First-principles data

Within r²SCAN+U, Ni4Zn3Sb2O12 (space group C2/c) is found to have a largest atomic moment of 1.68 μB, a magnetisation of 0.00 T and a lead of parallel spins over the best other order of -1 meV per magnetic atom.
Within r2SCAN, ScGd3O6 (space group R-3) is found to have a bulk modulus of 150 GPa.
Within strained cells' levels (r²SCAN, without spin-orbit coupling), Ge2SeS (space group Pmc21) is found to have a holes' deformation potential of 2.8 eV.
Within r2SCAN, SnIn6(14-50) (space group R-3) is found to have a work function of 3.91 eV.
Rh3Sc5 (space group P6_3/mcm) was studied in r2SCAN, where its formation energy equals -0.78 eV/atom.
Within r2SCAN, Sr2ScTaO6 (space group P21/c) is found to have a lattice thermal conductivity in its best direction at 300 K by the Boltzmann equation in r2SCAN of 3.54 W/(m K).
Within r²SCAN+rVV10, the (20-1) surface of Sr4LaTi5O15 (space group C2/m) is found to have a surface energy of 1.57 J/m2.
AgSbTe(101) (space group C2/m) was studied in r2SCAN, where its surface energy equals 0.20 J/m2.
Within a photodiode's simulation (drift-diffusion, with HSE06's gap and AMSET on r²SCAN's bands), RbSb2Se4 (space group P-1) (remark: for evenly absorbed light, since the calculation absorbs none) is found to have a photodiode bandwidth of 0.68 GHz and a saturation current density of 279.2 A/cm².
alpha-Al11La3 was studied in r²SCAN with the coupling to phonons, where its Sommerfeld coefficient γ in r2SCAN, with any correction for spin-orbit coupling equals 10.86 mJ/(mol K²).
Pd8Ge2Si(401) (space group C2/m) was studied in r2SCAN, where its work function equals 4.59 eV.
Within r2SCAN, RbZnAuS2 (space group Cmme) is found to have a formation energy of -0.91 eV/atom.